Computed values

W [Im-3m], periodically ordered alloy containing 1 Nb_W per 16 W lattice sites, charge-neutral W₁₅Nb cell with Pm-3m symmetry, uniaxial tensile loading along [100], all other stress components relaxed to zero by DFT (r2SCAN) -> d(W–W) (most elongated W–W bond, tensile strain ε = 12.5%) 3.616 angstrom, d(W–W) (most elongated W–W bond, tensile strain ε = 15%) 3.720 angstrom, d(W–W) (most elongated W–W bond, tensile strain ε = 17.5%) 3.836 angstrom, d(W–W) (most elongated W–W bond, tensile strain ε = 18.8%) 3.899 angstrom, d(W–W) (most elongated W–W bond, tensile strain ε = 20%) 3.964 angstrom